Simulation summary

r2SCAN+D3(BJ) run on alpha-GaGeTe, atomically thin sheet, 2L finished: electron affinity χ = 4.05 eV
DFT-PBEsol run on 4H-ZnS (space group P63mc), (11-20) surface, 7.6 Å film finished: electron affinity χ = 3.53 eV [experimental value: ZnS (cubic, F-43m): electron affinity = 3.9 eV (298 K)]
DFT-r2SCAN run on (100)-oriented Ag2S surface (space group Cmcm), film thickness 7.0 Å finished: electron affinity χ = 4.05 eV [experimental value: Ag2S (P21/c): electron affinity = 3.66 eV]
rSCAN run on vacancy-ordered double perovskite Rb2SnBr6 (space group Fm-3m), (111) surface, 18.4 Å film finished: electron affinity χ = 4.90 eV
DFT-PBEsol run on (11-20)-oriented KGdO2 surface (space group R-3m), film thickness 3.5 Å finished: electron affinity χ = 1.41 eV
vdW-DF-cx run on SnGeSi (space group P3m1), (11-20) surface, 8.3 Å film, hydrogen-capped finished: electron affinity χ = 3.36 eV
DFT-PBE run on HfZrO4 (space group Pmmn), (100) surface, 5.4 Å film finished: electron affinity χ = 2.25 eV
DFT (LDA) run on galena (PbS), (001) slab, film thickness 14.6 Å finished: electron affinity χ = 3.86 eV [experimental value: PbS (Fm-3m): electron affinity = 4.6 eV (300 K)]
RPBE run on PbTe (space group Fm-3m), (110) surface, 13.5 Å film finished: electron affinity χ = 3.54 eV [experimental value: PbTe (Fm-3m): electron affinity = 4.6 eV]
r2SCAN+rVV10 run on SnGeS2Se2 (space group Pm), atomically thin sheet, 1 layer thick (remark: doubtful) finished: electron affinity χ = 5.46 eV
DFT-PBEsol run on SnGe (space group P3m1), (11-20) surface, 6.5 Å film, hydrogen-capped finished: electron affinity χ = 3.82 eV
DFT-PBE run on Li2Te, (111) film, about 11 Å thick finished: electron affinity χ = 1.72 eV
DFT (LDA) run on (11-20)-oriented ordered Ga0.5Al0.5P surface (space group P3m1), film thickness 5.7 Å finished: electron affinity χ = 4.81 eV
r2SCAN+D3(BJ) run on monoclinic GaTe (space group C2/m), sheet, 2 layers finished: electron affinity χ = 3.85 eV
DFT-PBE run on (010)-oriented monoclinic HfO2 surface, film thickness 7.8 Å finished: electron affinity χ = 1.73 eV [experimental value: HfO2 (phase not stated): electron affinity = 2.7 eV]
DFT-r2SCAN run on (11-20)-oriented Pb3Sn2S4Se surface (space group R3m), film thickness 8.5 Å finished: electron affinity χ = 3.31 eV
DFT-PBE run on ZrTiO4 (space group I-4m2), (100) surface, 7.8 Å film finished: electron affinity χ = 3.82 eV
DFT-PBEsol run on Ga2AlP2As (space group P3m1), (11-20) surface, 9.8 Å film finished: electron affinity χ = 4.53 eV
DFT-PBEsol run on (010)-oriented Cd5HgSe3Te3 surface (space group Cm), film thickness 6.7 Å finished: electron affinity χ = 4.09 eV
HSE06@PBE run on (010)-oriented M'-YTaO4 surface, film thickness 5.4 Å finished: electron affinity χ = 2.26 eV
HSE06@PBE run on (11-20)-oriented Sr2CaF6 surface (space group P-3m1), film thickness 7.9 Å finished: electron affinity χ = 0.78 eV
DFT-PBEsol run on (100)-oriented ordered Sn0.25Si0.25Ge0.5 surface (space group Pmn2_1), film thickness: 4.1 Å, termination: H finished: electron affinity χ = 3.09 eV
DFT-PBEsol run on Ta2O5, (010) film, about 13 Å thick finished: electron affinity χ = 4.70 eV
HSEsol run on (11-20)-oriented Al2NP surface (space group P3m1), film thickness 7.0 Å finished: electron affinity χ = 3.52 eV